DFT-r2SCAN run on Cu₃Ca₂ (space group #64) finished: CIE L* = 83, a* coordinate in CIELAB color space = 3, CIELAB b* = 10, CIE 1976 a,b chroma = 11
r2SCAN+rVV10 shifted to the HSE06 gap run on ScMgCsI₆ (space group #149) finished: E_onset (direct absorption, α = 1/μm) = 3.53 eV, calculated absorption threshold measured from the band-gap energy = 0.01 eV, E_onset (direct absorption, α = 10/μm) = 3.67 eV, absorption coefficient at 589 nm from direct transitions = 0.00 per μm, theoretical maximum power conversion efficiency of a 0.5 μm thick solar cell from direct absorption = 1.1 %
DFT-r2SCAN run on Au₅ScY₄ (space group #123) finished: calculated electronic band gap Eg with SOC included = 0.00 eV
r2SCAN+rVV10 run on InAu₂Te₃ (space group #9) finished: stiffness matrix element C44 = 8.5 GPa, stiffness matrix element C55 = 11.4 GPa, stiffness matrix element C66 = 14.7 GPa, stiffness matrix element C15 = 6.6 GPa, stiffness matrix element C25 = -6.0 GPa, stiffness matrix element C35 = -0.9 GPa
DFT-r2SCAN run on Pt₃Y₂Si₂ (space group #55) finished: Im ε_inter at ħω = 0.5 eV = 4.6, Im ε_inter at ħω = 0.75 eV = 6.3, Im ε_inter at ħω = 1 eV = 16, Im ε_inter at ħω = 1.25 eV = 16, Im ε_inter at ħω = 1.5 eV = 19, Im ε_inter at ħω = 2 eV = 24
DFT-r2SCAN run on Pt₂IrLa₄ (space group #12) finished: bare conduction-electron plasma energy Ep = 3.10 eV, minimum Drude plasma frequency over polarization directions = 2.78 eV, lowest plasmon energy = 11.44 eV, quasi-static Q_LSPR (−ε1/ε2) at 633 nm = 0.06, solar absorptance αs (opaque) = 48 %, daylight transmittance of a 10 nm film = 36 %
r2SCAN+rVV10 run on SnAgLiBr₄ (space group #74) finished: average volume per atom = 29 A^3/atom
r2SCAN+rVV10 run on CuBaAsSe₃ (space group #11) finished: electron DOS mass mde = 0.65 m_e, effective density of states for electrons at T = 300 K = 1.3e+19 cm^-3, energy separation to the next conduction band = 0.65 eV, effective hole mass = 1.2 m_e, hole DOS effective mass = 3.6 m_e, VB effective density of states at 300 K = 1.7e+20 cm^-3